{"compound": "SiO₂/4H-SiC stack with (0001) and (000-1) interfaces", "system": "Si atom (bonded to 1 O at 1.62 Å and 3 C at 1.89 to 1.90 Å; 0.7 Å into the 4H-SiC from the interface at the Si face (0001) of 4H-SiC) in a stack", "method": "HSE06 hybrid DFT", "remark": "one small model of the interface", "intrinsic-atomic-orbital (IAO) charge of Si (ground state) [e]": 1.29}